crystal  case  method  remark  formation energy of the final state from the neutral site and gas-phase H2 [eV]
host Al-O bond close to the interface of an amorphous Al2O3 film on amorphous InGa3Zn2O8  1.9 Å into the amorphous Al2O3 from interface 1, total charge 0, reaction: Al-O + H2 → Al-H + H-O  RPBE  one path at one site in one model; the bonds that change differ from those named; the end is hardly a minimum; not checked against measurements  2.97